DFT results

At the r²SCAN+rVV10 level, bis(ethylcyclopentadienyl)ruthenium adsorbed on a full inhibitor layer of aniline (bound by aniline → C6H6N* + ½ H2; 2.4 per nm²), less one molecule per cell, on clean tantalum (110) surface (A = 1.23 nm² per cell) shows a shortest distance from the molecule's Ru to the surface's Ta of 2.42 Å, a height of the precursor's Ru above the undisturbed layer's top heavy atom of -0.6 Å and a net Bader charge of the adsorbed molecule of -2.41 e.